Simulation summary

Compound; Case; Functional; Remark; Energy of the conduction band minimum relative to the (+2/0) transition level, between each charge state's most favourable site [eV]
oxygen vacancy in amorphous InGaZnO4; independent structural model 6 with 168 atoms; DFT (r2SCAN); "a learned potential made the glass; not checked against measurements; the RPA puts such levels lower in energy"; -0.45